Computed values

1. clean (110) facet of W, reaction MoCl5 → MoCl5* (between the inhibitors) at a full inhibitor layer of C6H6 (bound by C6H6 → C6H5* + ½ H2; 2.7 per nm²), cell footprint 1.48 nm², gas pressure set to 10 Pa: transition-state theory on optB88-vdW//r2SCAN+rVV10 (remark: not checked against measurements; each molecule is taken to wait as the bound ion; from a constrained structure, not a true saddle; the adsorbed precursor is ionized, so this holds only at about one per cell; the inhibitors move aside, over an unknown barrier; the product can fall back, so it assumes a further step that takes 1 s; the top may be a constrained point on the way into the layer; with estimated vibrations) log10 of the net rate per site in s⁻¹ at 250 °C, ignoring competing reactions -4.5, log10 of the net rate per site in s⁻¹ at 400 °C, ignoring competing reactions -2.0, log10 of the net rate per site in s⁻¹ at 550 °C, ignoring competing reactions -3.7
2. amorphous SiO2 with 4.1 OH/nm², reaction O-[C3H9Si]* + MoCp2H2 → O-MoH(C5H5)2* + [C3H9Si]H (MoCp2H2 = bis(cyclopentadienyl)dihydridomolybdenum) at a full inhibitor layer of (dimethylamino)trimethylsilane (bound by SiMe3(NMe2) + H* → SiC3H9* + C2H7N; 2.8 per nm²), less one molecule per cell,, cell footprint 1.45 nm², gas pressure set to 10 Pa: transition-state theory on HSE06-D3(BJ)//r2SCAN+rVV10 (remark: not checked against measurements; from a constrained structure, not a true saddle; one patch of a glass that a learned potential made; the slab has a lower form; with estimated vibrations) log10 of the net rate per site in s⁻¹ at 150 °C, ignoring competing reactions -32.3, log10 of the net rate per site in s⁻¹ at 250 °C, ignoring competing reactions -26.2, log10 of the net rate per site in s⁻¹ at 350 °C, ignoring competing reactions -22.1
3. amorphous Ta2O5 with 4.7 OH per nm², reaction [C6H6N]* + Ru(tmm)(CO)3 → [C6H6N]Ru(tmm)(CO)2* + CO (Ru(tmm)(CO)3 = tricarbonyl(trimethylenemethane)ruthenium) at a full inhibitor layer of aniline (bound by aniline + OH* → C6H6N* + H2O; 3.9 per nm²), 1.27 nm² cell, gas at 10 Pa: transition-state theory on HSE06-D3(BJ)//r2SCAN+rVV10 (remark: not checked against measurements; one patch of a glass that a learned potential made; the slab has a lower form; with estimated vibrations) log10 of the net rate per site in s⁻¹ at 150 °C, ignoring competing reactions -24.7, log10 of the net rate per site in s⁻¹ at 250 °C, ignoring competing reactions -20.1, log10 of the net rate per site in s⁻¹ at 350 °C, ignoring competing reactions -17.0
4. Cu2O(100) with 5.6×10¹⁴ cm⁻² bridging OH (copper native oxide model), reaction Ru(tmm)(CO)3 → Ru(tmm)(CO)2* + CO (Ru(tmm)(CO)3 = tricarbonyl(trimethylenemethane)ruthenium) at a full inhibitor layer of butylphosphonic acid (bound by BuPO3H2 + OH* → PC4H10O3* + H2O; 5.6 per nm²), less one molecule per cell,, cell footprint 1.43 nm², gas pressure set to 10 Pa: transition-state theory on r2SCAN+rVV10 (remark: not checked against measurements; a structure isn't fully relaxed; a surface atom is drawn up, over an unknown barrier; from a constrained structure, not a true saddle; the final products' energy is unknown; the reference layer relaxed to a lower form; with estimated vibrations) log10 of the net rate per site in s⁻¹ at 150 °C, ignoring competing reactions -36.9, log10 of the net rate per site in s⁻¹ at 250 °C, ignoring competing reactions -30.1, log10 of the net rate per site in s⁻¹ at 350 °C, ignoring competing reactions -25.4
5. amorphous Si3N4 with 4.3 NH2 and 4.3 NH per nm², reaction Mo(CO)6 → Mo(CO)5* + CO at a full inhibitor layer of acetic acid (bound by AcOH + NH2* → C2H3O2* + NH3; 4.3 per nm²), less one molecule per cell,, 1.16 nm² cell, gas at 10 Pa: transition-state theory on HSE06-D3(BJ)//r2SCAN+rVV10 (remark: not checked against measurements; its edge-sharing tetrahedra may be unusually reactive; one patch of a glass that a learned potential made; the slab has a lower form; with estimated vibrations) log10 of the net rate per site in s⁻¹ at 150 °C, ignoring competing reactions -8.7, log10 of the net rate per site in s⁻¹ at 250 °C, ignoring competing reactions -7.1, log10 of the net rate per site in s⁻¹ at 350 °C, ignoring competing reactions -6.0
6. bare Cu(111), reaction [C5H4N]* + HfCp(NMe2)3 → NMe2* + [C5H4N]Hf(C5H5)(NMe2)2* (HfCp(NMe2)3 = (cyclopentadienyl)tris(dimethylamido)hafnium) at a full inhibitor layer of pyridine (bound by pyridine → C5H4N* + ½ H2; 4.7 per nm²), less one molecule per cell,, 1.48 nm² cell, gas at 10 Pa: transition-state theory on rev-vdW-DF2//r2SCAN+rVV10 (remark: not checked against measurements; a surface atom is drawn up, over an unknown barrier; from a constrained structure, not a true saddle; the final products' energy is unknown; with estimated vibrations) log10 of the net rate per site in s⁻¹ at 150 °C, ignoring competing reactions -32.2, log10 of the net rate per site in s⁻¹ at 250 °C, ignoring competing reactions -26.6, log10 of the net rate per site in s⁻¹ at 350 °C, ignoring competing reactions -22.7
7. amorphous MoO3 with 4.1 OH per nm² (a model of molybdenum's native oxide), reaction O-H* + Ru(dmpd)2 → O-Ru(dmpd)* + Hdmpd (Ru(dmpd)2 = bis(2,4-dimethylpentadienyl)ruthenium), 1.46 nm² cell, gas at 10 Pa: transition-state theory on r2SCAN+rVV10 (remark: this method missed its lab check on sticking probabilities; a structure isn't fully relaxed; an upper limit; from a constrained structure, not a true saddle; includes a surface proton's move; its electronic state is in doubt; one patch of a glass that a learned potential made; with estimated vibrations) log10 of the net rate per site in s⁻¹ at 150 °C, ignoring competing reactions -6.4, log10 of the net rate per site in s⁻¹ at 250 °C, ignoring competing reactions -5.5, log10 of the net rate per site in s⁻¹ at 350 °C, ignoring competing reactions -5.4, log10 of the net rate per site in s⁻¹ at 450 °C, ignoring competing reactions -5.3
8. OH-terminated a-WO3 (4.1 OH/nm²) as a model for tungsten native oxide, reaction RuCpEt(CO)2 → Ru(C5H5)(CO)2* + Et* (RuCpEt(CO)2 = dicarbonyl(cyclopentadienyl)(ethyl)ruthenium), cell footprint 1.46 nm², gas pressure set to 10 Pa: transition-state theory on rev-vdW-DF2//r2SCAN+rVV10 (remark: this method missed its lab check on sticking probabilities; from a constrained structure, not a true saddle; one patch of a glass that a learned potential made; the product can fall back, so it assumes a further step that takes 1 s; with estimated vibrations) log10 of the net rate per site in s⁻¹ at 150 °C, ignoring competing reactions -16.2, log10 of the net rate per site in s⁻¹ at 250 °C, ignoring competing reactions -15.8, log10 of the net rate per site in s⁻¹ at 350 °C, ignoring competing reactions -15.5, log10 of the net rate per site in s⁻¹ at 450 °C, ignoring competing reactions -15.3